clean (0001) surface of ruthenium, reaction Ru(tmm)(CO)3 → C7H5O3Ru* + H* (by C-H scission; Ru(tmm)(CO)3 = tricarbonyl(trimethylenemethane)ruthenium) at a full inhibitor layer of C6H6 (bound by C6H6 → C6H6*; 2.5 per nm²), 1.57 nm² surface unit cell / r2SCAN+rVV10 (remark: an inhibitor lifts off the surface, over an unknown barrier; includes a rearrangement of the surface; the inhibitors move aside, over an unknown barrier) / Bader charge of the reacting C atom at the transition state -0.34 e / Bader charge of the reacting H atom at the transition state -0.06 e
methylated a-SiO₂ (SiOCH model) with 2.8 Si-CH₃ and 1.4 OH per nm², reaction C-H* + RuO4 → C-(RuO4·H)* at a full inhibitor layer of butanoic acid (bound by nPrCOOH + OH* → C4H7O2* + H2O; 0.7 per nm²), 1.45 nm² surface unit cell / r2SCAN+rVV10 (remark: one patch of a glass that a learned potential made; the slab may have a lower form) / Bader charge of the reacting C atom at the transition state -0.84 e / Bader charge of the reacting H atom at the transition state 0.44 e